r²SCAN gives LaCo$_{3}$Pd$_{2}$ (Cmmm, orthorhombic) a longest distance from Co to its first shell of neighbours of 2.650 Å.
r2SCAN+rVV10 gives CoPtSe$_{4}$ (P2/m, monoclinic) (+1.5% strain applied along the [010] axis) a longest distance from Co to its first shell of neighbours of 2.394 Å and a mean transverse strain of -0.448 %.
r²SCAN gives Zr$_{2}$CoSi$_{2}$ (C2/m, monoclinic) (-0.8% strain applied along the [010] axis) a longest distance from Co to its first shell of neighbours of 2.409 Å and a mean transverse strain of 0.258 %.
r²SCAN predicts that MnCoPtNi (Pmmm, orthorhombic) has a longest distance from Co to its first shell of neighbours of 2.654 Å.
r²SCAN predicts that Co$_{3}$Si (Pm$\bar{3}$m, cubic) ((111) biaxial strain, ε = +1.5%) has a longest distance from Co to its first shell of neighbours of 2.524 Å.
r²SCAN gives Y$_{2}$CoRu$_{3}$P$_{4}$ (C222, orthorhombic) ((001) biaxial strain, ε = +2%) a longest distance from Co to its first shell of neighbours of 2.300 Å and a strain normal to the (001) plane of -0.895 %.
r²SCAN predicts that CoNiB2 (Amm2) has a longest distance from Co to its first shell of neighbours of 2.136 Å.
r²SCAN predicts that clinosafflorite (CoAs$_{2}$) (+1% strain applied along the [010] axis) has a longest distance from Co to its first shell of neighbours of 2.399 Å and a mean transverse strain of -0.132 %.
r2SCAN+rVV10 predicts that CoTeI (Pmmn) (at 3 GPa) has a longest distance from Co to its first shell of neighbours of 2.564 Å and a change in volume of -8.649 %.